Compound & Symmetry & Theory & Offset of the lowest direct gap above the band gap computed with DD-r²SCANH [eV] \\
\hline
MgIn$_{2}$SnN$_{4}$ & I-4, tetragonal & DD-r2SCANH with spin-orbit coupling & 0.00 \\
Ba$_{2}$SiTe$_{4}$ & P2$_{1}$/m, monoclinic & DD-r2SCANH with spin-orbit coupling & 0.04 \\
MoSeS & P-3m1, trigonal & DD-r2SCANH with spin-orbit coupling & 0.65 \\
MgSn$_{2}$O$_{3}$ & Pnma, orthorhombic & DD-r2SCANH with spin-orbit coupling & 0.40 \\
BiSb$_{3}$S$_{6}$ & P2$_{1}$/m, monoclinic & DD-r2SCANH with spin-orbit coupling & 0.10 \\
Ga$_{4}$GeAs$_{2}$Se & I-42m, tetragonal & DD-r2SCANH with spin-orbit coupling & 0.00 \\
Sn$_{2}$P$_{2}$S$_{6}$ & R-3, rhombohedral & DD-r2SCANH with spin-orbit coupling & 0.25 \\
Cs2Ag2TiS4 & P42/mcm & DD-r2SCANH with spin-orbit coupling & 0.52 \\